Zr₃Pt₂CuAl₃ intermetallic (No. 189) by DFT (r2SCAN) -> Bader volume averaged over Zr sites 14.0 Å³, Bader volume averaged over Pt sites 29.5 Å³, Bader volume averaged over Cu sites 24.7 Å³, Bader volume averaged over Al sites 10.3 Å³
LaRhIrGa₂ intermetallic (No. 119) by DFT (r2SCAN) -> number of electrons in occupied 5d states per Ir atom 8.0, occupied Ir 5d band centre relative to EF -2.69 eV, number of electrons in occupied 4s states per Ga atom 1.1, occupied Ga 4s band centre relative to EF -7.08 eV, number of electrons in occupied 4p states per Ga atom 2.1, occupied Ga 4p band centre relative to EF -3.02 eV
La2ZnGa7 (P-4m2) by DFT (r2SCAN) -> interband contribution to ε2 at 3 eV 20, interband contribution to ε2 at 5 eV 6.6
TlBaTaS4 (P21/m) by r2SCAN+rVV10 -> formation enthalpy -1.41 eV/atom
Pd3Bi4 (C2/m) by DFT (r2SCAN) -> volume 23.7 Å³/atom
strontium lanthanum palladium arsenide (SrLaPd₂As₂) (No. 164) by DFT (r2SCAN) -> interband contribution to ε2 at 0.5 eV 20, interband contribution to ε2 at 0.75 eV 13, interband contribution to ε2 at 1 eV 7.3, interband contribution to ε2 at 1.25 eV 5.4, interband contribution to ε2 at 1.5 eV 11, interband contribution to ε2 at 2 eV 8.7
cubic Hf₃N₄ (No. 220) by DFT (r2SCAN) -> Pugh ratio (K/G) 1.85, vl 5.35 km s⁻¹, transverse sound velocity 3.00 km s⁻¹, mean sound velocity vm 3.34 km s⁻¹, Debye temperature 450 K, amorphous limit of the lattice thermal conductivity 1.3 W/m·K
silver magnesium oxide (AgMg₅O₆) (No. 12) by DFT (r2SCAN) -> maximum local spin magnetic moment μ_spin within a sphere 0.43 Bohr magnetons
palladium gallium antimonide (Pd₃GaSb) (No. 11) by DFT (r2SCAN) -> volume 17.5 Å³/atom
lithium lutetium oxide (Li₈LuO₆) (No. 148) by DFT (r2SCAN) -> size of the O NMR quadrupolar coupling CQ 0.419 MHz, O NQR frequency ν_NQR (highest line) 0.113 MHz
Sr₂La₂MgRu₃O₁₂ (No. 1) by DFT (r2SCAN) -> d ln μ/d ln V of the magnetic moment μ 0.07, bulk modulus −V(∂P/∂V) 168 GPa
manganese gallium bromide (MnGa₂Br₈) (No. 12) by r2SCAN+U+rVV10 -> formation energy relative to the convex hull 0.0 meV per atom, density ρ 4.09 g/cm3
La₆FeRh₂ intermetallic (No. 14) by DFT (r2SCAN) -> number of electrons in occupied 4d states per Rh atom 8.3, occupied Rh 4d band centre relative to EF -2.53 eV
rubidium manganese vanadium sulfide (Rb₂MnVS₄) (No. 70) by r2SCAN+rVV10 -> electron DOS mass mde 5.2 m₀, effective density of states in the conduction band at 300 K 2.9e+20 cm^-3, splitting between the lowest CB and the next like-spin CB 0.00 eV, hole effective mass mh* 3.1 m₀, valence band DOS mass 4.3 m₀, hole effective density of states (Nv) at 300 K 2.2e+20 cm^-3
NaTmGeO4 (Pnma) by hybrid DFT (HSE06) (remark: 4f levels left out) -> computed minimum vertical gap between the valence and conduction bands 5.67 eV
Co4Si5 (P21/m) by DFT (r2SCAN) -> N_3d(EF) of Co in states/(eV·Co atom) 0.29, N_3p(EF) of Si in states/(eV·Si atom) 0.085